hybrid DFT (HSE06) gives tetragonal USnS (space group P4/nmm, No. 129) (remark: doubtful: the cells may be in different spin or electronic states, so their differences needn't come from the stated change) a frequency of the lowest Γ-point optical mode (negative values denote imaginary frequencies) of -30.89 cm⁻¹.
DFT (PBEsol) predicts that orthopyroxene magnesium metagermanate has a frequency of the lowest Γ-point optical mode (negative values denote imaginary frequencies) of 55.57 cm⁻¹.
PET-OMat-S (machine-learned potential) gives rhombohedral Hg4ZnTe5 (space group R-3m, No. 166) a frequency of the lowest Γ-point optical mode (negative values denote imaginary frequencies) of -59.22 cm⁻¹.
DFT (PBEsol) predicts that rhombohedral Sc2Ru3Co (space group R-3m, No. 166) has a frequency of the lowest Γ-point optical mode (negative values denote imaginary frequencies) of 109.6 cm⁻¹.
PET-OMat-S (machine-learned potential) gives SrPdAl (space group P-62m) a frequency of the lowest Γ-point optical mode (negative values denote imaginary frequencies) of 54.98 cm⁻¹.
DFT (r2SCAN) predicts that fluorite-type nickel disilicide (+1.5% biaxial strain parallel to (001), zero out-of-plane strain) has a frequency of the lowest Γ-point optical mode (negative values denote imaginary frequencies) of 298.0 cm⁻¹.
DFT (PBEsol) gives tetragonal Ca2LuNi7P3 (space group I-4m2, No. 119) a frequency of the lowest Γ-point optical mode (negative values denote imaginary frequencies) of 77.43 cm⁻¹.
DFT (PBEsol) gives tetragonal Ti2FeIrCo2Al2 (space group P-4m2, No. 115) a frequency of the lowest Γ-point optical mode (negative values denote imaginary frequencies) of 158.5 cm⁻¹.
SevenNet-l3i5 (machine-learned potential) gives CeZnCd (space group P63/mmc) a frequency of the lowest Γ-point optical mode (negative values denote imaginary frequencies) of 61.15 cm⁻¹.
DFT (r2SCAN) gives monoclinic CoFePdNi (space group P2/m, No. 10) (remark: doubtful: the cell isn't fully relaxed) a frequency of the lowest Γ-point optical mode (negative values denote imaginary frequencies) of 107.2 cm⁻¹.
rev-vdW-DF2 gives beta-indium monoselenide (space group P6_3/mmc, No. 194) (+1% (0001) biaxial strain) a frequency of the lowest Γ-point optical mode (negative values denote imaginary frequencies) of 14.74 cm⁻¹.
PET-OMat-S (machine-learned potential) predicts that trigonal TlGeP (space group P3m1, No. 156) has a frequency of the lowest Γ-point optical mode (negative values denote imaginary frequencies) of 30.29 cm⁻¹.
SevenNet-l3i5 (machine-learned potential) gives tetragonal FeCo3Zn4 (space group P4/mmm, No. 123) a frequency of the lowest Γ-point optical mode (negative values denote imaginary frequencies) of 65.47 cm⁻¹.
DFT (PBEsol) gives cubic TaAgCu4 (space group F-43m, No. 216) a frequency of the lowest Γ-point optical mode (negative values denote imaginary frequencies) of 103.3 cm⁻¹.
PET-OMat-S (machine-learned potential) predicts that orthorhombic LaCoH5 (space group Immm, No. 71) has a frequency of the lowest Γ-point optical mode (negative values denote imaginary frequencies) of 120.4 cm⁻¹.
SevenNet-0 (machine-learned potential) gives Fe2CoB2 (space group Immm) a frequency of the lowest Γ-point optical mode (negative values denote imaginary frequencies) of 192.2 cm⁻¹.
DFT (PBEsol) predicts that tetragonal HfTiIn4Al6 (space group I-42m, No. 121) has a frequency of the lowest Γ-point optical mode (negative values denote imaginary frequencies) of 64.97 cm⁻¹.
MACE-MPA-0 (machine-learned potential) gives tetragonal Ca2Au3As4 (space group P4mm, No. 99) a frequency of the lowest Γ-point optical mode (negative values denote imaginary frequencies) of -114.4 cm⁻¹.
HSE03 gives tetragonal LaCoZn6 (space group P4/mmm, No. 123) (remark: not the ground state) a frequency of the lowest Γ-point optical mode (negative values denote imaginary frequencies) of 35.96 cm⁻¹.
DFT (PBEsol) gives tetragonal Hf2VRu (space group P4/mmm, No. 123) (remark: not the ground state) a frequency of the lowest Γ-point optical mode (negative values denote imaginary frequencies) of 95.68 cm⁻¹.
MACE-MPA-0 (machine-learned potential) gives monoclinic Pb2HgSTeSe (space group Cm, No. 8) a frequency of the lowest Γ-point optical mode (negative values denote imaginary frequencies) of -59.51 cm⁻¹.
DFT (PBEsol) gives cubic strontium titanate (space group Pm-3m, No. 221) (-2.4% (111) biaxial strain) (remark: doubtful) a frequency of the lowest Γ-point optical mode (negative values denote imaginary frequencies) of -36.73 cm⁻¹.
MACE-MPA-0 (machine-learned potential) gives monoclinic MnCo2Fe8 (space group C2/m, No. 12) a frequency of the lowest Γ-point optical mode (negative values denote imaginary frequencies) of 127.9 cm⁻¹.
HSE06+D3(BJ) predicts that monoclinic C28H20N2O4 (space group C2/c, No. 15) (external pressure of 3 GPa) has a frequency of the lowest Γ-point optical mode (negative values denote imaginary frequencies) of 46.03 cm⁻¹.
SevenNet-l3i5 (machine-learned potential) predicts that V2Ta3Mo2C7 (space group R3m) has a frequency of the lowest Γ-point optical mode (negative values denote imaginary frequencies) of -41.63 cm⁻¹.
Stillinger-Weber (force field) gives trigonal Cd4Hg2S5Se (space group P3m1, No. 156) a frequency of the lowest Γ-point optical mode (negative values denote imaginary frequencies) of 33.49 cm⁻¹.
PET-MAD-S 1.6 (machine-learned potential) predicts that rhombohedral InB2Al4N7 (space group R3m, No. 160) has a frequency of the lowest Γ-point optical mode (negative values denote imaginary frequencies) of 63.87 cm⁻¹.
MACE-MPA-0 (machine-learned potential) predicts that monoclinic Eu2Pd2Ag (space group C2/c, No. 15) has a frequency of the lowest Γ-point optical mode (negative values denote imaginary frequencies) of 56.10 cm⁻¹.
PET-OMat-S (machine-learned potential) predicts that orthorhombic In7GaP2As6 (space group Pmm2, No. 25) has a frequency of the lowest Γ-point optical mode (negative values denote imaginary frequencies) of 42.53 cm⁻¹.
hybrid DFT (HSE06) predicts that hexagonal Mg4IrNiIn2 (space group P-6m2, No. 187) has a frequency of the lowest Γ-point optical mode (negative values denote imaginary frequencies) of 66.72 cm⁻¹.
rVV10 gives triclinic C7H6N4S (space group P-1, No. 2) (external pressure of 1 GPa) a frequency of the lowest Γ-point optical mode (negative values denote imaginary frequencies) of 60.07 cm⁻¹.
PET-OMat-S (machine-learned potential) gives monoclinic gallium tantalate (space group C2/m, No. 12) a frequency of the lowest Γ-point optical mode (negative values denote imaginary frequencies) of 83.73 cm⁻¹.